With r2SCAN meta-GGA, we obtain for an In atom (bonded to 6 O; 3.66 Å from the defect) at interstitial H (charge -1; as H on metal; nearest metals Zn at 1.7 Å, In at 1.9 Å, Zn at 2.6 Å, Ga at 2.8 Å and Ga at 3.0 Å) in a-InGaZnO₄ obtained at a quenching rate of 270 K ps⁻¹ (remark: not checked against measurements; a learned potential made the glass; usually not the lowest form at this charge; without the cell's charged background, about 0.2 eV higher per unit of positive charge; with the core hole its sign may differ) an In 1s binding energy shift in the initial-state approximation, relative to the In mean in the pristine film of 0.04 eV and an In 1s BE shift (initial state only, same atom, defective minus pristine) of -0.30 eV.